Compound  Functional  E_rel (start = 0) [eV]
Si: silicon with 1 N and 1 H added, and 3 Si removed, in charge state −2, structure fef352  Ours   (PBEsol)  -1.58